DFT results

hexagonal AgF [No. 194]
functional: r²SCAN
density: 7.43 g/cm³
energy above competing phases: -18 meV/atom
cohesive energy: 3.03 eV/atom
measured: AgF (Fm-3m): cohesive energy = 571 kJ/mol (heats of formation); AgF (rock salt (B1), Fm-3m): density = 7.076 g/cm³

rhombohedral Ta₂₂TlGa₅SnC₁₆ [No. 160]
functional: r²SCAN
elongation of the equilibrium shape: 1
flatness of the equilibrium shape: 6.9
share of the equilibrium shape on its main form of face: 78 %
mean surface energy of the equilibrium shape: 0.79 J/m²
formation energy of a 5 nm particle: -0.459 eV per atom
sphericity of the equilibrium shape: 0.53

triclinic Ag₂CuPO₄ [No. 1]
functional: r²SCAN, without spin-orbit coupling, over all directions
mean electron effective mass: 0.90 electron masses

monoclinic CaCdW₂O₈ [No. 12]
functional: PBE0
calculated least direct gap: 6.77 eV
density: 5.42 g/cm³
energy above competing phases: 35 meV/atom

(010)-oriented orthorhombic KAlTe₂ surface [No. 43], against: water
functional: r²SCAN+rVV10
semilocal ionisation energy: 5.14 eV
semilocal electron affinity: 2.38 eV

Heusler Rh₂TiSn
functional: r²SCAN
remark: the magnetic order is undecided
largest atomic moment: 0.35 μB
magnetisation: 0.18 T
size of the spin polarisation at Fermi level: 2 %
lead of parallel spins over the best other order: 3 meV per magnetic atom

triclinic LiMgScTeO₆ [No. 1]
functional: r²SCAN
volume: 11 Å³ per atom

(001)-oriented orthorhombic NaTaN₂ surface [No. 33]
functional: r²SCAN+rVV10
remark: may be polar
surface energy: 1.9 J/m²

tetragonal RaO₂ [No. 139]
functional: HSE06
calculated band gap: 4.1 eV

(023)-oriented orthorhombic VRu₆Ir₂ surface [No. 63]
functional: r²SCAN
work function: 4.9 eV

hexagonal Er₂RhAs₂ [No. 194]
functional: r²SCAN+rVV10
remark: 4f moments left out
net magnetic moment: 0.0 μB per atom

monoclinic Ti₁₇S₁₈ [No. 5]
functional: r²SCAN
remark: the magnetic order is undecided
net magnetic moment: 0.0 μB per atom

monoclinic Ba₂Cd₃O₅ [No. 12], gap: HSE06, wavelength: 589, thickness: 500
functional: r²SCAN
calculated Kane energy of the transition across the least direct gap: 1.08 eV

rhombohedral Ca₂AlNbO₆ [No. 148]
functional: r²SCAN
density: 4.43 g/cm³
energy above competing phases: 10 meV/atom
cohesive energy: 6.40 eV/atom

rhombohedral K₂Ba₅Mg₃H₁₈ [No. 166]
functional: r²SCAN
formation energy: -0.5 eV per atom

triclinic LiLuHf₄Zr₁₅O₃₉ [No. 1]
functional: r²SCAN
density: 6.76 g/cm³
energy above competing phases: 42 meV/atom
cohesive energy: 7.44 eV/atom

tetragonal AgAlSiTe₄ [No. 82]
functional: r²SCAN
electronic permittivity by r2SCAN: 8.69

orthorhombic ScNi [No. 63]
functional: r²SCAN
density: 5.28 g/cm³
energy above competing phases: 27 meV/atom
cohesive energy: 4.78 eV/atom
states at Fermi level: 0.72 per eV per atom

tetragonal Ni₄OsPt₁₀Zn [No. 123]
functional: r²SCAN
formation energy: -0.1 eV per atom

cubic Ni₂In₂O₇ [No. 227]
functional: HSE06
calculated band gap: 2.4 eV

triclinic Cs₅TlTa₅VF₃₆ [No. 2]
functional: r²SCAN
volume: 18 Å³ per atom

Ta8NiPd [P4/mmm]
functional: r²SCAN
formation energy: -0.1 eV per atom

tetragonal Hf₂Pt₂Cu₂InAl [No. 115]
functional: r²SCAN
shear modulus: 40 GPa
Young's modulus: 112 GPa

cubic Zn₄Be₃Ge₃O₁₂S [No. 218], F_{O}
functional: the study of a defect in HSE06 (on r²SCAN's structures)
defect's donor level by HSE06, below the conduction-band bottom: 0.96 eV
defect's acceptor level by HSE06, above the valence-band top: 4.09 eV
defect's deepest level by HSE06, from the nearer band edge: 0.96 eV